When the reaction O-H* + MoO2Cl2 → O-MoO2Cl* + HCl at a full inhibitor layer of 1,3-diisopropylimidazol-2-ylidene (bound by IiPr → IiPr*; 0.9 per nm²) on a-Al2O3 slab with 7.2 surface OH per nm² (1.11 nm² periodic slab model) is calculated with r2SCAN+rVV10 (remark: one patch of a glass that a learned potential made; the slab has a lower form), the Bader atomic charge of the O atom taking part in the reaction, at the transition state is -1.22 e, the Bader atomic charge of the H atom taking part in the reaction, at the transition state is 0.52 e, the Bader atomic charge of the Mo atom taking part in the reaction, at the transition state is 2.57 e and the Bader atomic charge of the Cl atom taking part in the reaction, at the transition state is -0.60 e.

We ran r2SCAN+rVV10 on the reaction O-H* + O-Hf(NMe2)3* → (O)2Hf(NMe2)2* + HNMe2 (later ligand exchange; following O-H* + Hf(NMe2)4 → O-Hf(NMe2)3* + HNMe2; the grafted Hf is bonded to two O of the surface) on monoclinic HfO2(-111) ALD starting surface with 2.3 terminal hydroxyls and 2.3 bridging hydroxyls (OH) per nm² (1.31 nm² simulation cell) and found that its Bader atomic charge Q(O) of the reacting atom in the transition-state structure is -1.30 e, its Bader atomic charge Q(H) of the reacting atom in the transition-state structure is 0.57 e and its Bader atomic charge Q(N) of the reacting atom in the transition-state structure is -1.23 e.

When the reaction O-H* + MoO2Cl2 → O-MoO2Cl* + HCl at a full inhibitor layer of aniline (bound by aniline + OH* → C6H6N* + H2O; 3.4 per nm²) on a-SiO2 slab with 4.1 surface OH per nm² (1.45 nm² periodic slab model) is calculated with r2SCAN+rVV10 (remark: one patch of a glass that a learned potential made; the slab has a lower form), the Bader atomic charge of the O atom taking part in the reaction, at the transition state is -1.50 e, the Bader atomic charge of the H atom taking part in the reaction, at the transition state is 0.46 e, the Bader atomic charge of the Mo atom taking part in the reaction, at the transition state is 2.57 e and the Bader atomic charge of the Cl atom taking part in the reaction, at the transition state is -0.48 e.

When the reaction O-H* + Ru(EtCp)(NC4H4) → O-Ru(EtCp)* + pyrrole (Ru(EtCp)(NC4H4) = (ethylcyclopentadienyl)(pyrrolyl)ruthenium) on β-Si3N4(0001) with surface group densities of 6.0 nm⁻² (OH) and 6.0 nm⁻² (NH) (1.50 nm² periodic slab model) is calculated with r2SCAN+rVV10 (remark: the slab has a lower form), the Bader atomic charge of the O atom taking part in the reaction, at the transition state is -1.57 e, the Bader atomic charge of the H atom taking part in the reaction, at the transition state is 0.49 e, the Bader atomic charge of the Ru atom taking part in the reaction, at the transition state is 0.75 e and the Bader atomic charge of the N atom taking part in the reaction, at the transition state is -1.23 e.